DFT results

[PBE0@PBE] silicon dioxide (SiO2) (space group I-4), (1 1 0) face, 12.5 Å film: calculated E_g = 6.37 eV; vs measured: bulk SiO2 (amorphous, fused silica): band gap = 9.0 eV (298 K)
[r²SCAN] Cl8MgMnZn2, two-dimensional (2D) nanosheet: calculated E_g = 3.25 eV
[revPBE] B1 hafnium mononitride, (0 0 1) face, 13.6 Å film: calculated E_g = 0.00 eV; vs measured: bulk HfN (Fm-3m): band gap = 0 eV (a metal, no gap)
[HSE06] α-copper indium selenide, (1 1 0) face, 10.2 Å film: calculated E_g = 1.47 eV; vs measured: bulk CuInSe2 (chalcopyrite, I-42d): band gap = 1.02 eV (300 K)